Within harmonic transition-state theory on optB88-vdW//rev-vdW-DF2, the reaction COOH* → CO* + OH* on Al-terminated RuAl(100) (remark: the same calculation in rev-vdW-DF2 missed its lab check on barriers) is found to have a lg(k_fwd/s⁻¹) at 200 °C of 7.2, a lg(k_fwd/s⁻¹) at 300 °C of 8.1, a lg(k_fwd/s⁻¹) at 400 °C of 8.8 and a log10 k_b (s⁻¹ per site, unit coverages) at 300 °C of 3.0.

Within scalar-relativistic PBE0, the Ag–Cd pair (neutral atoms, isolated) (state: lowest found, energy reference: free atoms) (remark: not checked against measurements) is found to have a pair interaction energy at an interatomic distance of 2.4 Å of -0.136 eV and a pair interaction energy at an interatomic distance of 2.6 Å of -0.404 eV.

the aqueous half-reaction [SnF(H2O)5]³⁺ + 2 e⁻ ⇌ [SnF(H2O)3]⁺ + 2 H2O was studied in ωB97M-V/SMD//B3LYP-D4 with 12 explicit outer waters plus a DLPNO-CCSD(T) correction found without them (remark: the method's mean absolute error on like measurements is 0.09 V), where its standard reduction potential vs. SHE equals 0.25 V.

an interstitial H2 molecule in amorphous In-Ga oxide (In:Ga = 1:2) (mean over sites beside voids, Fermi level at the conduction band minimum, against H2 gas) was studied in r2SCAN meta-GGA (remark: a learned potential made the glass; not checked against measurements), where its E_f(intact H2, q = 0) equals 0.24 eV.

substitutional F at the O site in amorphous Ga2O3 (O site, d(Ga–O) = 1.86, 1.89, 1.96 Å in the defect-free cell) was studied in r2SCAN meta-GGA (remark: a learned potential made the glass; not checked against measurements; one site in one model), where its O vacancy filling energy relative to ½F2 (q = 0 empty, q = +1 filled, E_F at the CBM, negative if exothermic) equals -4.33 eV and its O vacancy filling energy relative to ½F2 (q = +2 empty, q = +1 filled, E_F at the CBM, negative if exothermic) equals -5.03 eV.

Within r2SCAN meta-GGA, an interstitial boron atom (B_i) in rhodium (Rh) (Fm-3m, cubic) (lowest-energy state along the hop path) (remark: the same calculation in PBEsol missed its lab check) is found to have a principal value of the isotropic elastic dipole tensor, P (positive = expansive) of 15.3 eV.

Within HSE06 hybrid DFT, an N dangling bond (backed by two Si) with added H near the interface of nitrided SiO2 on Si0.75Ge0.25(110) strained to Si (distance from interface 2 into the Si0.75Ge0.25: 0.2 Å) (remark: one site in one model; shallow levels aren't counted; a lower structure may be missing) is found to have a stable charge state for E_F from E_V to E_C in Si0.75Ge0.25 of 0.00 e.

An O atom (bonded to 1 In and 2 Ga; 3.02 Å from the defect) at an O vacancy holding one H (charge +1; as H on metal; the missing O was bonded to 1 In and 2 Ga; nearest metals Zn at 2.0 Å, In at 2.3 Å, Ga at 2.7 Å, Ga at 3.1 Å and Ga at 3.4 Å) in amorphous In-Ga-Zn-O (In:Ga:Zn = 1:4:1) was studied in r2SCAN meta-GGA (remark: not checked against measurements; a learned potential made the glass; includes a lasting rearrangement of the glass; without the cell's charged background, about 0.2 eV higher per unit of positive charge; with the core hole its sign may differ), where its O 1s BE shift (initial state only) vs. mean O BE of the defect-free film equals 0.37 eV and its initial-state chemical shift of the O 1s XPS binding energy from the same atom's defect-free value equals 0.13 eV.

tetragonal (P42/nmc) ZrO2 with Gd on 12.5% of the cation sites, Si on 6.25% of the cation sites and compensating vacancies on 3.12% of the O sites (stress-free, one quasi-random Zr26Gd4Si2O62 cell) was studied in DFT (PBEsol) (remark: the same calculation in r2SCAN+rVV10 missed its lab check; the tetragonal cell is distorted, and is tetragonal only on average), where its mean static dielectric constant at fixed strain equals 33.2, its lowest principal static dielectric constant at constant strain equals 26.2, its intermediate principal component of the static permittivity tensor (clamped) equals 36.0 and its maximum principal static dielectric constant, strain-clamped equals 37.3.

Within PBEsol on r2SCAN geometries, Ti on Ru's site in amorphous Ru80P20 (mean over sites) (remark: the same calculation in r2SCAN missed its lab check; a learned potential made the glass; sites were chosen for an easy hop of the host's atom) is found to have an activation energy offset from ruthenium self-diffusion by vacancy hopping (migration energy difference minus vacancy binding energy) of -0.87 eV.

Within ωB97M-V//ωB97X-D3(BJ), the reactant complex of the gas-phase protolysis Cu(Me-amd) + HCOOH → Cu(HCOO) + HMe-amd (singlet; HMe-amd: N,N'-dimethylacetamidine, Me-amd: N,N'-dimethylacetamidinate) (remark: not checked against measurements) is found to have a relative enthalpy ΔH at 298 K (isolated reactants taken as zero) of -76.3 kJ/mol.

W_Hf point defect close to the interface of amorphous HfO2 on amorphous InGa3Zn2O8 (distance to interface 2 = 0.6 Å, in a-HfO2, O coordination number 6) was studied in TASK (remark: one site in one model; the same calculation in HSE06 missed its lab check), where its ε(+2/+1) − E_VBM, a-InGa3Zn2O8 equals 2.27 eV.

Within r2SCAN + transition-state theory with r2SCAN vibrations, Al3Nb (I4/mmm) (0.2 at.% excess Al, D022 structure) (remark: this method missed its lab check on diffusion in compounds; leaves out a mechanism that could be faster; a lower path may exist) is found to have an activation energy for net-transport (non-tracer) diffusion of Nb along the c axis at 300 °C of 6.03 eV, a log₁₀ of the c-axis Nb diffusivity for net mass transport (not the tracer diffusivity) in cm²/s at 100 °C of -81.3, a log₁₀ of the c-axis Nb diffusivity for net mass transport (not the tracer diffusivity) in cm²/s at 300 °C of -52.9, a log₁₀ of the c-axis Nb diffusivity for net mass transport (not the tracer diffusivity) in cm²/s at 400 °C of -45.0, a c-axis diffusion prefactor D_0 for net mass transport of Nb (non-tracer) of 1 cm²/s and a c-axis diffusion activation volume of Nb for net transport, not tracer diffusion of 1.35 atomic volumes.

Zr substituting for Al at the Σ9 (221)[1-10] symmetric tilt grain boundary in CsCl-type NiAl (one Zr atom per 0.25 nm² of GB area, tension normal to the GB at 0 K, lateral lattice parameters fixed, 56-site bicrystal, minimum width 4.0 Å, GB spacing 14 Å) was studied in r2SCAN meta-GGA (remark: not checked against measurements; a lower structure of the boundary may exist), where its last normal stress before it first gives way equals 19.5 GPa.

The reaction O-H* + Ta(NtBu)(NEt2)3 → O-Ta(NtBu)(NEt2)2* + HNEt2 (first ligand exchange) on a-InGaZnO4 with 6.9 OH/nm² (surface supercell of 1.16 nm²) was studied in r2SCAN+rVV10 (remark: not checked against measurements; includes a rearrangement after desorption; one patch of a glass that a learned potential made), where its desorption energy of the volatile product equals -0.05 eV.

Within DFT-LDA, La-substituted Pbca HfO2 (antipolar orthorhombic), La/(all cations) = 6.25%, compensating O vacancy site fraction = 1.56% (zero pressure, one Hf30La2O63 SQS) (remark: not checked against measurements) is found to have a shortest pseudocubic lattice parameter of 4.977 angstrom, an intermediate pseudocubic lattice parameter of 5.045 angstrom and a largest pseudocubic lattice parameter of 5.204 angstrom.